Simulation summary

Ca2 F6 Mg1 [P42/mnm, No. 136] by r2SCAN meta-GGA -> bulk elastic modulus 81 GPa
C8H10N8O2 [P21/c, No. 14] by r2SCAN+rVV10 -> N 2p orbital occupancy per atom 3.2, DOS-weighted average of E − E_VBM over occupied N 2p states -4.60 eV
C5H7N5O6 [P-1, No. 2] by r2SCAN+rVV10 -> effective electron mass at 11° to the [1−11] direction 1.3 m0, CB effective mass m_e* at 14° from the a* direction 1.7 m0, electron effective mass at 16° from the b axis 4.0 m0
Mg6In2N [Fm-3m] by r2SCAN meta-GGA -> L* 81, a* value 2, CIE b* -6, chroma in the CIE L*a*b* colour space 6
BaGe2 (barium digermanide) [P4332, No. 212] by r2SCAN meta-GGA -> average QTAIM charge of Ba 1.27 e, average QTAIM charge of Ge -0.63 e
Rb1 S2 Se1 Sn1 [P-1, No. 2] by r2SCAN+rVV10 -> electron effective mass m_e* at 26° from the (001) normal 0.33 m0, effective electron mass at 19° to the [1−10] direction 1.1 m0, effective electron mass at 21° to the [110] direction 1.3 m0
LaScPt2Ga2 [P-3m1] by r2SCAN meta-GGA -> formation energy -1.15 eV atom⁻¹
Ag5 Mg6 Pt1 [Cmmm, No. 65] by r2SCAN meta-GGA -> R(450 nm) 77 %, R(550 nm) 72 %, R(633 nm) 73 %, R(650 nm) 73 %
Mg2 Na3 O6 Ta1 [C2/m, No. 12] by r2SCAN meta-GGA -> a-axis hole effective mass 1.8 m0, hole effective mass along [010] 2.0 m0, effective mass of holes along c* 9.1 m0
Ni2 Pt1 Zn1 [P4/mmm, No. 123] by r2SCAN meta-GGA -> volume-normalised absorption cross-section of a small spherical particle in water over 400–700 nm 16 μm²/μm³, volume-normalised absorption cross-section of a small spherical particle in water over 700–1350 nm 3.9 μm²/μm³
Co4 Cu1 Ni8 [C2/m, No. 12] by r2SCAN meta-GGA -> plasma frequency ω_p 5.84 eV, Fermi velocity v_F (rms) 4.03 ×10⁵ m/s, bulk resistivity × electron mean free path 9.58 ×10⁻¹⁶ Ω m², lowest plasma frequency ω_p 5.70 eV, largest principal value of ω_p 5.99 eV, best-axis ρλ 9.06 ×10⁻¹⁶ Ω m²
H14 Na1 O24 P8 Sc3 [P-1, No. 2] by r2SCAN meta-GGA -> valence-band separation E_v1 − E_v2 0.03 eV